DFT results

According to r²SCAN, the 24 In atoms in low-density a-InGaZnO₄ (ρ = 5.53 g/cm³) (defect-free quenched configuration #5) (remark: not checked against measurements; a learned potential made the glass) has a std dev of initial-state ΔBE(In 1s) over atomic sites of 0.30 eV, a minimum initial-state In 1s binding energy shift relative to the mean of -0.39 eV and an initial-state EB,max − ⟨EB⟩ for the In 1s level of these atoms of 0.78 eV.

At the r²SCAN level, the 28 In atoms in amorphous In-Ga-Zn oxide (In:Ga:Zn = 2:2:1) (defect-free, quenched sample 8) (remark: not checked against measurements; a learned potential made the glass) shows a std dev of initial-state ΔBE(In 1s) over atomic sites of 0.33 eV, a minimum initial-state In 1s binding energy shift relative to the mean of -0.52 eV and an initial-state EB,max − ⟨EB⟩ for the In 1s level of these atoms of 1.08 eV.